When a single Mo atom adsorbed on Ir(111) is calculated with RPBE (remark: the same calculation in r2SCAN+rVV10 missed its lab check on barriers), the lowest hopping diffusion barrier is 0.558 eV.
When the NbBr5···SiH3N(CH3)2 reactant complex on the gas-phase ligand-exchange pathway to Nb(N(CH3)2)Br4 + SiH3Br (calculated as a singlet) is calculated with ωB97X-D3(BJ), the length of the Nb–Br bond that is cleaved in the reaction is 2.48 Å, the Mayer bond order (MBO) of the Nb–Br bond cleaved during the reaction is 1.12, the length of the Si–N bond that is cleaved in the reaction is 1.80 Å, the Mayer bond order (MBO) of the Si–N bond cleaved during the reaction is 0.86, the Nb–N distance (bond formed in the reaction) is 2.47 Å and the Mayer bond order for the niobium–nitrogen bond established in the course of the reaction is 0.34.
When the reaction RuOCl(g) + e⁻ → RuO⁺(g) + Cl⁻(g) + e⁻ is calculated with ωB97M-V//ωB97X-D3(BJ) (remark: not checked against measurements; a ground state's spin is unsure), the reaction threshold energy from thermochemistry at 0 K is 8.41 eV.
When the reaction InF2Cl(g) + e⁻ → InF2⁺(g) + Cl⁻(g) + e⁻ is calculated with PBE0-D3(BJ)//ωB97X-D3(BJ) (remark: not checked against measurements), the reaction threshold energy from thermochemistry at 0 K is 9.04 eV.
We ran rev-vdW-DF2 on the reaction CpH* → (Cp)* + H* on Al-terminated γ-TiAl(110) (remark: this method missed its lab check) and found that its activation energy from the adsorbed reactant is 0.67 eV and its apparent activation energy relative to the gas-phase reactant is 0.02 eV.
When the reaction C10H23OSi* + H* → C10H24OSi at a full inhibitor layer of (dimethylamino)dimethyl(octyl)silane (bound by SiMe2(nOct)(NMe2) + H* → SiC10H23* + C2H7N; 0.7 per nm²) on methylated a-SiO2 (SiOCH model) with 2.8 Si-CH3 and 1.4 OH per nm² (cell footprint 1.45 nm²) is calculated with ωB97M-V//r2SCAN+rVV10 (remark: r2SCAN+rVV10 missed its lab check on layers' densities and losses; crowded by its periodic images; from a constrained structure, not a true saddle; one patch of a glass that a learned potential made; the products lie above the transition state; the saddle may be that of another motion; the slab may have a lower form), the energy barrier to reaction is 5.65 eV.
When the point defect C_S in 3R-MoS2 [R3m] (site 3a, first coordination shell 3 × Mo, average site–Mo distance 2.40 Å) is calculated with r2SCAN+rVV10 with HSE06 band edges (remark: such peaks were too low in GaN), the luminescence band maximum for radiative capture of an electron by the defect with charge 0 is 0.57 eV.
When the initial uptake of MoO2Cl2 after the inhibitor 3-hexyne (100 Pa; a full layer wherever it stays) on bare Mo(110) versus hydroxylated monoclinic ZrO2(-111), with 4.5 bridging OH per nm² (precursor pressure of 10 Pa) is calculated with transition-state theory on optB88-vdW//r2SCAN+rVV10 (no better than guessing on published processes) (remark: r2SCAN+rVV10 missed its lab check on sticking probabilities; first steps on ideal surfaces, not a film's selectivity; this approach missed its lab check on selectivity; uptake on Mo(110) is rough; uptake on ZrO2 is rough), the log10 uptake rate on Mo(110) minus log10 uptake rate on ZrO2 at 250 °C is -5.3, the log10 uptake rate on Mo(110) minus log10 uptake rate on ZrO2 at 400 °C is -5.2 and the log10 uptake rate on Mo(110) minus log10 uptake rate on ZrO2 at 550 °C is -5.2.
We ran r2SCAN molecular dynamics on one impact of a neutral 25 eV Ar atom on restructured model of amorphous Si3N4 containing NH2 and NH (incident along the normal, aimed at a point 0.1 Å from the highest Si atom, on a line that passes 0.60 Å from H 0.7 Å above the top and 0.66 Å from N at the top, slab at 0 K, at the moment of the greatest force on the projectile) (remark: the total energy wasn't well conserved; one trajectory, not a mean; a learned potential made the glass) and found that its projectile kinetic energy Ek is 12.80 eV.
When the point defect V_Si in orthorhombic ZrSi (zirconium silicide) [Cmcm] is calculated with DFT (r2SCAN) (remark: not checked against measurements; a lower path may exist), the migration volume along b is 16.4 Å^3, the harmonic transition state theory (hTST) attempt frequency for jumps along b is 11 THz and the modulus of the imaginary phonon frequency at the saddle-point configuration, jump along [010] is 3.9 THz.
We ran B2GP-PLYP-D3(BJ)//ωB97X-D3(BJ) on the gas-phase ion-pair formation e⁻ + As2 → As⁺ + As⁻ + e⁻ (parent molecule: diarsenic) (remark: not checked against measurements; an atom's spin-orbit lowering may be too small) and found that its reaction threshold energy from thermochemistry at 0 K is 12.83 eV.
We ran HSE06 on r2SCAN geometries on an In atom (bonded to 6 O at 2.09 to 2.47 Å) in a-InGaZnO (In:Ga:Zn = 1:2:1) (no defects, quench #3) (remark: such values missed their lab check, which had only other elements; a learned potential made the glass; the sign means little, as η is near 1) and found that its C_Q(¹¹⁵In) is -127 MHz.
We ran LAK on r2SCAN geometries on GaAs (F-43m) with 6.25% of the Ga atoms replaced by Be (1.4×10²¹ cm⁻³) (neutral dopants in a periodic supercell, undoped r2SCAN lattice parameters, without SOC) (remark: the same calculation in HSE06 missed its lab check) and found that its blue shift of the absorption edge is 0.666 eV, its m*_opt (holes) is 0.460 m_e and its ħω_p is 2.03 eV.
When MoOF4 adsorbed on a full inhibitor layer of aniline (bound by aniline → C6H6N* + ½ H2; 2.0 per nm²), less one molecule per cell, on bare tungsten(110) (cell footprint 1.48 nm²) is calculated with r2SCAN+rVV10 (remark: not checked against measurements), the molecular adsorption energy, E(surface + molecule) − E(surface) − E(molecule) is -4.87 eV.
We ran hybrid DFT (HSE06) on interstitial B in ScAl7N8 [Cm] (an ordered alloy) (remark: a lower state may be missing; this method missed its lab check on levels) and found that its emission linewidth at 300 K for electron capture by the +3 charge state is 0.61 eV.
When one impact of a neutral 25 eV F atom on bare Mo(110) slab (incidence: normal, impact parameters: 0.87 Å (first-layer Mo) and 0.84 Å (Mo, 2.1 Å deep), slab temperature: 0 K, depth origin: topmost host atom, positive downward) is calculated with r2SCAN molecular dynamics (remark: one trajectory, not a mean), the ΔPE at 98.2 fs is 10.19 eV and the ΔPE at 308 fs is 5.44 eV.
We ran DFT (r2SCAN) on an O vacancy with added 2 F near the interface of amorphous SiO2 on amorphous InGaZnO4 (5.6 Å into the amorphous SiO2 from interface 1) (remark: one site in one model; not checked against measurements) and found that its binding energy of 2 F relative to free atoms (positive = bound), in charge state +1 before and after is 8.23 eV, its binding energy of 2 F relative to free atoms (positive = bound), in charge state 0 before and after is 10.65 eV, its binding energy of 2 F relative to free atoms (positive = bound), with the Fermi level at the valence band maximum of amorphous InGaZnO4 is 5.81 eV, its binding energy of 2 F relative to free atoms (positive = bound), with the Fermi level at midgap of amorphous InGaZnO4 is 6.89 eV and its binding energy of 2 F relative to free atoms (positive = bound), with the Fermi level at the conduction band minimum of amorphous InGaZnO4 is 8.40 eV.
When a surface Al atom (bonded to O and 3 N; 1.6 Å below the surface's top heavy atom; one of 6 alike) of (10-10) surface of AlN with one OH group bound to each outermost aluminum atom and one hydrogen atom to each outermost nitrogen atom is calculated with HSE06 ΔSCF on r2SCAN+rVV10 geometries (remark: its lab check passed, but had no case like this; the surface is metastable, as it has a lower form; its calibration, in a metal, may not carry over), the Al 2p3/2 photoelectron peak position on a vacuum-referenced binding-energy scale calibrated with one experimental line is 78.46 eV.
We ran DFT (r2SCAN) on a peroxide O-O dimer (self-trapped holes, defect charge +2) in amorphous Ga-Zn-O (5:1 Ga:Zn) (on atoms within a few Å of an O site at the top of the valence band, originally bonded to Ga at 1.90 Å, Ga at 1.90 Å, Zn at 2.07 Å, Ga at 2.29 Å) (remark: a learned potential made the glass; not checked against measurements, and a related check on crystals missed; a single hole may be bound too weakly; one site in one model; the holes would rather be in the valence band) and found that its defect correlation energy U_eff is -0.20 eV.
When Nb on Si's site in diamond cubic Si [Fd-3m] (charge 0, spin 1/2, about D2d symmetry) is calculated with r2SCAN on HSE06 geometries, the total niobium spin population is 0.76 electrons and the total silicon spin population is 0.24 electrons.
When the decomposition of adsorbed Mo(HCl)NCl3 to adsorbed MoNCl3 and HCl over the Mo/N-terminated (001) surface of β-Mo2N is calculated with RPBE//rev-vdW-DF2 (remark: this method puts whole depositions too far uphill), the ΔE of reaction with adsorbates at infinite separation is -0.23 eV.
When the reaction TiI4 → TiI3* + I* on TiN (100), bare (cell footprint 1.16 nm²) is calculated with r2SCAN+rVV10 (remark: not checked against measurements), the reaction energy from the separated reactants to the adsorbed products is -3.81 eV.
We ran one-shot HSE06 on r2SCAN+rVV10 orbitals and geometries on a free-standing (-101) slab of monoclinic (P21/c) Hf0.5Zr0.5O2 with 6 cation layers (plane-by-plane Hf/Zr ordering, uncovered surfaces) (remark: this method missed its lab check; the k-mesh can miss a band edge) and found that its ionization energy from the bulk VBM averaged over both surfaces is 7.53 eV.
When gaseous RuS3⁺ (doublet, rearranged, cation of: ruthenium trisulfide) is calculated with ωB97X-D3(BJ), the ZPE is 0.137 eV.